Simulation summary

With ωB97M-V//ωB97X-D3(BJ), we obtain for the gas-phase protolysis Ni(CH2CHCH2)Cp + HCl → Ni(CH2CHCH2)Cl + CpH (remark: this method missed its lab check on transition metals' reaction enthalpies) a reaction enthalpy at 298 K of 45.2 kJ/mol, a Gibbs energy of reaction at 100 °C and 1 bar of 28.3 kJ/mol, a Gibbs energy of reaction at 200 °C and 1 bar of 24.0 kJ/mol, a Gibbs energy of reaction at 300 °C and 1 bar of 19.9 kJ/mol and a Gibbs energy of reaction at 400 °C and 1 bar of 15.9 kJ/mol.
Calculations on a nearest-neighbor V_Si–Oᵢ pair in 4H-silicon carbide (P6₃mc, hexagonal) (4H polytype, charge +1, spin 1/2, on the hexagonal site of Si, about Cs symmetry, nucleus: Si with 4 C at 1.87 to 1.98 Å, 3.15 Å from the atom with the most spin) with PBEsol on HSE06 geometries (remark: a lower, rearranged state exists; the isotropic part lacks core polarization) yield an isotropic ²⁹Si hyperfine coupling a of 2.65 MHz and an axial ²⁹Si hyperfine coupling b (A∥ = a + 2b) of -0.39 MHz.
With CCSD(T)//ωB97X-D3(BJ), we obtain for the gas-phase insertion AlCl3 + SiF2 → Al(SiClF2)Cl2 a reaction enthalpy at 298 K of -76.9 kJ/mol.
With rev-vdW-DF2, we obtain for the band of the scissor of NH2 bonded to Si (one mode per cell) at the reacting site before the step N-HfCl3* + NH3 → N-HfCl2(NH2)* + HCl (earlier: HfCl4 binds at N-H and loses Cl as HCl) on β-Si3N4(0001) with 6.0 NH2 and 6.0 NH per nm² (1.5 nm² cell) (remark: such values missed their lab check in r2SCAN+rVV10) a harmonic wavenumber of 1510 cm-1.
Calculations on the gas-phase dissociative ionization e⁻ + BEtCl2 → BEtCl⁺ + Cl + 2 e⁻ with r2SCAN-D4//ωB97X-D3(BJ) (remark: not checked against measurements) yield a thermochemical threshold energy at 0 K of 11.78 eV.
With r2SCAN, we obtain for the Cu/TiN/Cu trilayer of fcc Cu(111) and rock-salt TiN(001), the TiN being 4 atomic planes thick (lowest layer named first, shared in-plane supercell holding 5:3:5 surface cells, peak strain 2.3%, angle between close-packed rows across the lower interface 14°, across the upper 14°, metal on the two sides in twinned orientations) (remark: an idealized interface) a net Bader charge per area of the lower Cu of -1.0 e/nm², a net Bader charge per area of the TiN of 2.1 e/nm² and a net Bader charge per area of the upper Cu of -1.0 e/nm².
With transition-state theory on optB88-vdW//r2SCAN+rVV10 (no better than guessing on published processes), we obtain for the initial uptake of HfCl4 after the inhibitor acetylacetone (enol) (100 Pa; a layer with a one-molecule gap in each cell wherever it stays) on disordered RuO2 layer on Ru(0001), with 3.8 OH per nm² (a model of ruthenium's native oxide) versus amorphous SiO2 with 4.1 OH per nm² (under 10 Pa of precursor) (remark: r2SCAN+rVV10 missed its lab check on sticking probabilities; first steps on ideal surfaces, not a film's selectivity; one patch of a glass that a learned potential made; the slab has a lower form; this approach missed its lab check on selectivity; uptake on oxidised Ru is rough) a log10 of the uptake rate on oxidised Ru over that on SiO2 (150 °C) of 0.0, a log10 of the uptake rate on oxidised Ru over that on SiO2 (250 °C) of 0.0 and a log10 of the uptake rate on oxidised Ru over that on SiO2 (350 °C) of 0.1.
With B2GP-PLYP-D3(BJ)//ωB97X-D3(BJ), we obtain for the gas-phase dissociative ionization e⁻ + Ti(NH2)(NMe2) → Ti(NMe2) + NH2⁺ + 2 e⁻ (remark: not checked against measurements; a structure keeps a stray imaginary mode; a ground state's spin is unsure) a thermochemical threshold energy at 0 K of 15.18 eV.
With HSE06 on r2SCAN+rVV10 geometries, we obtain for Y:ZrO₂ in the antipolar Pbca phase, 12.5 cation% Y, with compensating V_O on 3.12% of O sites (no applied stress, one SQS realization with cell contents Zr₂₈Y₄O₆₂) (remark: not checked against measurements; a more distorted form of the stress-free polar phase is lower) a highest filled level relative to the polar Pca21 phase's (aligned at the anions) of -0.07 eV and a lowest empty level relative to the polar Pca21 phase's (aligned at the anions) of 0.19 eV.
With r2SCAN+rVV10, we obtain for H2 adsorbed on a full inhibitor layer of butylphosphonic acid (bound by BuPO3H2 → PC4H10O3* + ½ H2; 5.4 per nm²) on Cu(111) (clean surface) (surface cell area 1.48 nm²) (remark: this method missed its lab check on layers' densities and losses; includes a rearrangement of the surface) a molecular adsorption energy (negative if bound) of -0.02 eV.
Calculations on the etch step (*Si)2(*SiH)SiH + F(g) → (*Si)2(*SiH)Si• + HF(g) (F• taking H) on silicon (100)-(2×1) with a single hydrogen on each dimer atom (1.18 nm² supercell) with HSE06-D3(BJ)//r2SCAN+rVV10 with a ωB97M-V cluster correction (remark: r2SCAN+rVV10 missed its lab check on barriers; no saddle was found; semilocal DFT tends to lower or remove radicals' barriers) yield an overall barrier (largest rise from any state to a later one, desorption included) of 0.11 eV.
Calculations on a surface O atom (bonded to 3 Mo, and to Si of the adsorbate; 0.3 Å above the adsorbate-free surface's top heavy atom; one of 2 alike) beside reacted SiH2I2 (split into SiH2 (on O) and 2 × I (on Mo)) on Mo(110), with half a layer of O in threefold hollows (2×1) (coverage 0.89 per nm²) with r2SCAN ΔSCF on r2SCAN+rVV10 geometries (remark: its lab check passed, but had no case like this; other products may be lower) yield a core-level O 1s binding energy (from the Fermi level, calibrated to one measured line) of 531.53 eV.
With harmonic transition-state theory on rev-vdW-DF2, we obtain for the reaction SiFI3* → SiI3* + F* on Ru/Si-terminated CsCl-type RuSi(110) (remark: this method missed its lab check on barriers; only an estimate, as no saddle converged; further bonds break past the saddle) a log10 of the forward rate constant in s⁻¹ (200 °C) of 9.5, a log10 of the forward rate constant in s⁻¹ (300 °C) of 10.2, a log10 of the forward rate constant in s⁻¹ (400 °C) of 10.6, a log10 of the backward rate constant in s⁻¹ (300 °C, per site at unit coverages) of 1.7 and a log10 of the reaction probability per collision from the gas (300 °C) of 0.0.
Calculations on a Ga atom (bonded to 4 O; 3.65 Å from the defect) at interstitial H (charge +1; as a hydroxyl; nearest metals Ga at 2.4 Å, Ga at 2.5 Å, Ga at 3.0 Å, Ga at 3.3 Å and Ga at 3.4 Å) in Ga₂O₃ with an amorphous structure with r2SCAN (remark: not checked against measurements; a learned potential made the glass; without the cell's charged background, about 0.2 eV higher per unit of positive charge; with the core hole its sign may differ) yield an initial-state Ga 1s binding-energy shift (relative to its element's mean in the defect-free film) of 0.22 eV and an initial-state Ga 1s binding-energy shift (relative to the same atom without the defect) of 0.01 eV.
Calculations on interstitial O in amorphous InGaZnO4 (mean over sites, Fermi level at the conduction band minimum, against ½O2) with HSE06 (relaxed in HSE06) (remark: a learned potential made the glass; not checked against measurements, and a related check on crystals missed) yield a formation energy (charge 0) of 0.96 eV, a formation energy (charge -1) of 0.34 eV and a formation energy (charge -2) of -1.10 eV.
With one-shot HSE06 on r2SCAN+rVV10 orbitals and geometries, we obtain for a wurtzite GaN (10-10) slab model (space group P63mc, 6 cation layers, no substrate) (2×1 slab, coverage of 2 NH₃ per 33 Å² on each face) (remark: not checked against measurements) a surface energy (mean of both faces, relative to the crystal and free NH3 at 0 K) of -0.03 J/m2, an energy relative to the bulk wurtzite (P63mc) phase and free NH3 at 0 K of -4.6 meV per cation and an energy change from the bare film (per NH3 taken up, negative if favorable) of -1.875 eV.
Calculations on a Si atom (in C2H6Si; bonded to 2 C, and to 3 Ru of the surface) of the adsorbed product of the step SiMe3* → SiMe2* + Me* (earlier: SiMe3(NMe2) dissociates at its bond to NMe2) on bare Ru(0001) slab (at a coverage of 0.99/nm²) with r2SCAN ΔSCF on r2SCAN+rVV10 geometries (remark: its lab check passed, but had no case like this; the product may have lower forms) yield a core-level Si 2p3/2 binding energy (from the Fermi level, calibrated to one measured line) of 99.09 eV.
With PBEsol + Boltzmann transport with electron-phonon scattering, we obtain for GaMg₂Li (Fm-3m, cubic) (remark: the same calculation in r2SCAN missed its lab check) a phonon-limited resistivity at 295 K of 24.4 μΩ cm and an electron mean free path at 295 K, as ρλ over the phonon-limited resistivity of 7.83 nm.
With rev-vdW-DF2, we obtain for the reaction Al(N(CH3)2)2(CH3)* → Al(N(CH3)2)2* + CH3* on Al-terminated Al3Ta(110) a Al-C distance in the transition state (breaking bond) of 3.77 Å, a magnitude of the transition state's imaginary frequency (rigid slab) of 149 cm-1 and a zero-point correction to the forward barrier of -0.07 eV.
Calculations on the peroxide state of self-trapped holes (charge +2) in amorphous Ga-Zn oxide with cation ratio Ga:Zn = 1:5 with DD-PBE0 (remark: a learned potential made the glass; not checked against measurements, and a related check on crystals missed) yield a standard deviation over sites at the top of the valence band of the transition level (+2/0) of 0.13 eV and a standard deviation over sites at the top of the valence band of the transition level above valence band (+2/0) of 0.12 eV.
With ωB97M-V without VV10//ωB97X-D3(BJ), we obtain for gaseous Mo(NtBu)2Br2 (name: dibromobis(tert-butylimido)molybdenum) a dipole moment of 4.82 D.
With r2SCAN+rVV10, we obtain for monoclinic (P21/c) HfO2 with Fe on 6.25% of the cation sites and compensating vacancies on 1.56% of the O sites (stress-free, one quasi-random Hf30Fe2O63 cell) a mean static permittivity (at fixed strain) of 17.6, a lowest principal static permittivity (at fixed strain) of 14.9, a middle principal static permittivity (at fixed strain) of 18.4 and a highest principal static permittivity (at fixed strain) of 19.6.
Calculations on an N atom (in C6H18N3Sn; bonded to 2 C and Sn, and to Ti of the surface; one of 2 alike) of reacted Sn(NMe2)4 (split into C6H18N3Sn (on Ti) and C2H6N (on Ti)) on clean TiN(100) (at a coverage of 0.86/nm²) with r2SCAN ΔSCF on r2SCAN+rVV10 geometries (remark: its lab check passed, but had no case like this; other products may be lower) yield an initial-state part of the N 1s shift (relative to the substrate's own line) of 0.47 eV.
With r2SCAN+rVV10 + harmonic transition-state theory on rescaled r2SCAN geometries and vibrations, we obtain for F migration by the interstitial mechanism in WN (Pm-3m) (at rest F takes a site of N and pushes that atom out, under 1 bar each of HF and H2, as if the solution stayed dilute and no compound formed) (remark: not checked against measurements; the lowest interstitial has a host atom off its site, which may take a high barrier to reach; in the undisturbed crystal it would dissolve less, bind to vacancies much more strongly and perhaps move faster; a lower path may have been missed; reaching this path from the most stable site may cost more) a log10 of the permeability in atoms/(m s) (100 °C) of -66.6, a log10 of the permeability in atoms/(m s) (400 °C) of -29.1 and a log10 of the permeability in atoms/(m s) (800 °C) of -11.7.
With HSE06, we obtain for As on Ca's site in CaF2 (Fm-3m) (with the pure elements as reservoirs) (remark: not checked against measurements) a formation energy with Fermi level at valence band top (charge -2) of 22.91 eV, a formation energy with Fermi level at valence band top (charge -3) of 30.47 eV and a formation energy with Fermi level at valence band top (charge -4) of 38.46 eV.
Calculations on a Si atom (bonded to 3 C and Cl) of intact adsorbed SiMe3Cl on clean MgO(100) (at a coverage of 0.71/nm²) with PBEsol ΔSCF on r2SCAN+rVV10 geometries (remark: its lab check passed, but had no case like this; at best metastable, as a reacted form is lower) yield a core-level Si 2p3/2 binding energy (from the vacuum level of the adsorbate-free surface, calibrated to one measured line) of 106.38 eV.
Calculations on loss of one H atom from adsorbed CH₃CH to the surface, forming CH₃C* and H*, on Si-terminated MoSi₂(112) in the tetragonal phase with harmonic transition-state theory on RPBE//rev-vdW-DF2 yield a log10 of the forward rate constant in s⁻¹ (200 °C) of 5.6, a log10 of the forward rate constant in s⁻¹ (300 °C) of 7.0, a log10 of the forward rate constant in s⁻¹ (400 °C) of 7.9 and a log10 of the backward rate constant in s⁻¹ (300 °C, per site at unit coverages) of 3.7.
Calculations on WCl5 adsorbed on W(110) (clean surface) (10 Pa gas pressure, 1.13 nm² cell) with transition-state theory on rev-vdW-DF2//r2SCAN+rVV10 (remark: this method missed its lab check on desorption; a lower, reacted state exists) yield a log10 of the equilibrium fractional coverage by the intact molecule, ignoring reactions (250 °C) of 0.0.
Calculations on Si–N bond scission by HF in water for the SiH₂(NH₂)–NHSiH₃ cluster model of H-rich SiN_x or polysilazane (3 added explicit waters, c(etchant) = 1 mol/L, along the associative path) with ωB97M-V/SMD//B3LYP-D4 (remark: this method missed its lab check) yield an electronic energy of the product complex relative to the separated reactants of -136.8 kJ/mol.
With transition-state theory on rev-vdW-DF2//r2SCAN+rVV10, we obtain for the etch step (*O)2SiF2 + MeOH(g) → (*O)SiF2(OCH3) + *OH (MeOH breaking the Si-O back bond; once the site has reacted with 1 HF) on α-cristobalite SiO₂(101) at a single-silanol coverage of 4.9 groups/nm² (cell area 1.63 nm²) (remark: r2SCAN+rVV10 missed its lab check on barriers; a higher saddle may lie on the way) a log10 of the rate of crossing the barrier in s⁻¹ (from the gas at 1 Torr, per free site, 250 °C) of -3.1, a log10 of the rate of crossing the barrier in s⁻¹ (from the gas at 1 Torr, per free site, 600 °C) of -1.4, a log10 of the rate constant of crossing the barrier in s⁻¹ (from the adsorbed state, 25 °C) of -7.0, a log10 of the rate constant of crossing the barrier in s⁻¹ (from the adsorbed state, 250 °C) of 0.9 and a log10 of the rate constant of crossing the barrier in s⁻¹ (from the adsorbed state, 600 °C) of 5.1.
Calculations on the aqueous cleavage of the Zn-O bond of Zn(OH)(H2O)2-OSn(OH)3 (a cluster model of an oxide of In, Ga, Zn or Sn, such as IGZO or ITO) by H3PO4 (3 further explicit waters, etchant at 1 mol/L, a path on which the metal first binds the new group) with LC-ωPBE-D3(BJ)/SMD//B3LYP-D4 (remark: this method missed its lab check; the metal has fewer neighbors than in many solids, so may react far more easily than its film; the metal may hold too few waters; ωB97M-V's barriers on metals are below measured ones; forms with a further bridge, which can be much lower, were left out) yield a Gibbs energy barrier at 25 °C (largest rise from the reactants or any minimum reached first) of 11.3 kJ/mol and a log10 of the Eyring rate per bond in s⁻¹ (25 °C, 1 mol/L of etchant) of 10.8.
With LAK on r2SCAN geometries, we obtain for a Ga atom (neighbours O at 1.83, 1.93, 2.03 and 2.11 Å; H at 1.62 Å; nearest metal In at 3.10 Å; 1.62 Å from the defect) at an O vacancy holding two H (charge 0; as two H on metals; the missing O was bonded to 3 In and 1 Ga; nearest metals Ga at 1.9 Å, In at 2.2 Å, In at 2.3 Å, In at 2.5 Å and In at 3.4 Å) in amorphous In-Ga oxide (In:Ga = 2:1) (remark: such values missed their lab check; a learned potential made the glass) a quadrupole coupling C_Q of ⁷¹Ga of -19.8 MHz and a field-gradient asymmetry η of 0.78.